DFT results

DFT-HSE06 gives the (100) surface of Fe5Ir in Cmmm (6.1 Å film) an electron work function of 4.73 eV.

HISS predicts that the CrPdP(10-10) surface in P-62m, #189 (16.4 Å film) has an electron work function of 4.45 eV.

DFT-r2SCAN gives the (010) surface of NbPtGe in P21/m (3.9 Å film) an electron work function of 4.55 eV.

DFT-PBEsol gives the TiIr(010) surface in Cmcm, #63 (12.2 Å film) an electron work function of 4.49 eV.

DFT-r2SCAN predicts that the Ti2Au(001) surface in I4/mmm, #139 (22.3 Å film) has an electron work function of 4.17 eV.

HISS predicts that the (110) surface of Ta5Mo in P4/mmm (4.6 Å film) has an electron work function of 4.79 eV.

DFT-r2SCAN predicts that V_{S}[0] (next to 1 Hf and 2 Zr) in a sheet of HfZr2S3Se3 (27-atom cell) has an electron work function of 4.88 eV.

DFT-HSE06 predicts that a (100)-oriented film of SrIrNiSb2 (about 11 Å thick (on the ordered crystal's own axes), with Ru for the outermost Ir) has an electron work function of 3.91 eV.

DFT-HSE06 predicts that the Pd3In2As(100) surface in Cmc2_1, #36 (17.4 Å film) (remark: doubtful: the cells may differ in a second way, such as a distortion that only some of them made, so their differences needn't come from the stated change) has an electron work function of 4.11 eV.

DFT-HSE06 predicts that the CoNiB(010) surface in Fdd2, #43 (4.6 Å film) (remark: doubtful) has an electron work function of 5.22 eV.

DFT-HSE06 predicts that the HfNb2Mo(110) surface in P4/mmm, #123 (6.8 Å film) has an electron work function of 4.59 eV.

SG4 predicts that a (100)-oriented film of WB (about 10 Å thick, with Mo for the outermost W) has an electron work function of 4.37 eV.

DFT-r2SCAN predicts that a (11-20)-oriented film of CoCuSn4 (about 9 Å thick ({110} on the underlying cubic axes)) has an electron work function of 4.34 eV.

HSE03 gives the Mg2FeGa3(10-10) surface in P6_3/mmc, #194 (9.0 Å film) (remark: doubtful) an electron work function of 3.85 eV.

vdW-DF-cx gives the Ir6Al2B(111) surface in Fm-3m, #225 (18.1 Å film) an electron work function of 5.13 eV.

DFT-PBEsol gives the NbNi2Al3(110) surface in P4/mmm, #123 (6.0 Å film) an electron work function of 4.57 eV.

DFT (LDA) gives the (100) surface of BaAg2Al2 in I4/mmm (6.7 Å film) an electron work function of 2.82 eV.

r2SCAN+SOC gives the CaAu2AgAl2(11-20) surface in P-3m1, #164 (8.9 Å film) an electron work function of 4.18 eV.

GAM gives the (110) surface of AgInSn in F-43m (4.7 Å film) an electron work function of 4.07 eV.

DFT-r2SCAN gives the Zr2ZnN(100) surface in Cmcm, #63 (6.5 Å film) (remark: doubtful: the cells may differ in a second way, such as a distortion that only some of them made, so their differences needn't come from the stated change) an electron work function of 3.40 eV.

HSE12s gives a (001) film of MgPd2As (about 8 Å thick (on the ordered crystal's own axes), with Zn for the outermost Mg) an electron work function of 4.97 eV.

vdW-DF2 gives the BaCuBiAs(100) surface in P4/nmm, #129 (8.7 Å film) an electron work function of 3.98 eV.

DFT-HSE06 gives the RuZn2Si(10-10) surface in P6_3/mmc, #194 (3.4 Å film) an electron work function of 3.81 eV.

DFT-PBEsol gives the (101) surface of VMo2B2 in P4/mbm (5.5 Å film) an electron work function of 4.10 eV.

DFT-HSE06 predicts that the (010) surface of Ta5Sn in Cmmm (13.7 Å film) has an electron work function of 5.02 eV.

mBEEF predicts that the AgAl4(101) surface in I4/mmm, #139 (11.4 Å film) has an electron work function of 4.35 eV.

DFT-PBEsol gives the (110) surface of Zn3Al in P4/mmm (9.8 Å film) (remark: doubtful) an electron work function of 4.58 eV.

DFT-r2SCAN predicts that a (110)-oriented film of Y3ScIn4 (about 10 Å thick) has an electron work function of 3.55 eV.

SG4 gives the (010) surface of PtGeSb in P21/c (12.9 Å film) an electron work function of 4.53 eV.

DFT-HSE06 predicts that a (110)-oriented film of MgInSnBi (about 7 Å thick (on the ordered crystal's own axes), with Cd for the outermost In) (remark: doubtful: this k-mesh is coarse for a metal) has an electron work function of 4.18 eV.

DFT-PBEsol gives the Y5AuTe4(001) surface in I4/m, #87 (6.1 Å film) an electron work function of 3.40 eV.

DFT-r2SCAN gives the SnAu(110) surface in Pm-3m, #221 (14.8 Å film) an electron work function of 4.38 eV.